Calculated properties

rev-vdW-DF2 predicts that Y2AuZn (P4/mmm) has a DOS near EF (about ±0.4 eV) of 0.750 states/eV per atom. HSE06+D3(BJ) gives 6R-tantalum disulfide a DOS near EF (about ±0.4 eV) of 0.402 states/eV per atom. rMS-RPBEl gives Ti6Al2P (P-62m) a DOS near EF (about ±0.4 eV) of 0.881 states/eV per atom. GGA-PBEsol predicts that TaMoC2 (P2) has a DOS near EF (about ±0.4 eV) of 0.582 states/eV per atom, an isotropic shear modulus μ (Hill approximation) of 185.9 GPa, a Young's modulus (Voigt–Reuss–Hill average) of 471.3 GPa, a Hill-averaged Poisson ratio of 0.268, a polycrystalline longitudinal sound velocity of 7.092 km/s and a polycrystalline shear wave velocity of 3.994 km/s. BLYP predicts that a Ni_Mn center in manganese aluminum (Pm-3m) (1 in every 16 substituted) has a DOS near EF (about ±0.4 eV) of 1.073 states/eV per atom, a spin polarization P close to the Fermi level of -46.12 %, a total spin magnetic moment of the cell of 31.38 Bohr magnetons and a largest local spin magnetic moment μ_spin of 2.377 Bohr magnetons. mTASK gives a neutral Pd-on-In antisite (next to 6 In, 6 Pd and 1 Pt) in PtPd3In4 (R3) (32-atom cell) a DOS near EF (about ±0.4 eV) of 0.355 states/eV per atom. GGA-PBEsol predicts that MgPtAgGa (F-43m) (remark: doubtful) has a DOS near EF (about ±0.4 eV) of 0.322 states/eV per atom. r²SCAN predicts that BaFe2C2 (I4/mmm) has a DOS near EF (about ±0.4 eV) of 0.706 states/eV per atom.